{"compound": "HfZrO4 (HZO)", "space_group": "Pc, #7", "system": "F-Y pair (F(O)–Y(Hf)), polar orthorhombic phase, Hf and Zr in alternate (001) planes, charge +1, spin 1/2, on the O site with 2 Hf and 1 Zr at a mean 2.11 Å, about C1 symmetry, nucleus: Zr with 7 O at 2.09 to 2.26 Å, 2.12 Å from the atom with the most spin", "method": "r2SCAN on HSE06 geometries", "remark": "a lower, rearranged state exists", "net spin on the atom (in its Voronoi cell) [electrons]": -0.010}
{"compound": "low quartz (silica)", "system": "F-Zr pair (F(O)–Zr(Si)), charge 0, spin 1/2, about C1 symmetry, nucleus: Si with 3 O at 1.61 to 1.62 Å and 1 F at 1.69 Å, 3.01 Å from the atom with the most spin", "method": "DD-PBE0 on HSE06 geometries", "remark": "this charge is never the stable one", "net spin on the atom (in its Voronoi cell) [electrons]": 0.167}